Computed values

Cu4Ni3Co [P4mm, no. 99] / r2SCAN / cell length a 3.520 angstrom / unit-cell parameter c 7.109 angstrom